Formula & Symmetry & Case & Theory & Remark & Result \\
\hline
MnCo$_{4}$Al$_{2}$In & #47 & - & PBEsol & - & DOS near E$_{F}$ (about ±0.2 eV) 0.556 states/eV per atom; near-E$_{F}$ spin polarization 49.56 %; largest atomic spin magnetic moment 2.690 μB \\
Re4S4Te3Se & R3m & +0.5% biaxial strain in the (0001) plane & r2SCAN & doubtful: the gap is so narrow that the bands may be crossed or inverted & calculated smallest valence-to-conduction band gap at the same k-point 0.666 eV \\
Ga3AlBP5 & R3m & - & HSE06 & - & calculated E$_{g}$ 1.61 eV \\
ScCu$_{4}$Cd & #216 & +1.2% (110) biaxial strain & HSE06 & - & calculated E$_{g}$ 0.00 eV \\
CaLaAgSeTe2 & Cmcm & - & PBEsol & - & bulk modulus B$_{0}$ 46 GPa \\
MgSc$_{2}$O$_{4}$ & #74 & - & HSE06 & - & formation enthalpy -3.42 eV per atom \\
Hf$_{2}$BiN & #194 & - & r2SCAN+SOC & - & average volume per atom 17.5 Å³ per atom \\
MgAs$_{2}$ & #98 & - & PBEsol & doubtful & relative permittivity ε$_{r}$ (electronic contribution, averaged over directions) 11.96; direction-averaged n(0) 3.459 \\
TiVNi$_{2}$Si$_{4}$ & #123 & - & PBEsol+DMFT & - & calculated E$_{g}$ 0.00 eV \\
ordered MgGe$_{0.5}$Si$_{0.5}$N$_{2}$ & #82 & - & PBEsol & - & G$_{H}$ 86.67 GPa; VRH-averaged elastic modulus E 221.6 GPa; stiffness matrix element C11 276.3 GPa; stiffness matrix element C12 98.37 GPa; stiffness matrix element C13 145.3 GPa \\
YPd & #63 & - & r2SCAN & - & average volume per atom 22.3 Å³ per atom \\
BeCdHgTe$_{3}$ & #156 & - & r2SCAN & without LO-TO splitting & top zone-centre optical mode 460 cm⁻¹ \\